First-principles data

PBEsol ΔSCF on r2SCAN+rVV10 geometries gives a Hf atom (bonded to 4 N, and to O of the surface) of intact adsorbed Hf(NMe2)4 on bare MgO(100) (coverage 0.71 per nm²) (remark: not checked against measurements; less sure for a transition metal in a compound) a core-level Hf 4f7/2 binding-energy shift (relative to Hf bonded to 4 N in gaseous Hf(NMe2)4) of -0.17 eV.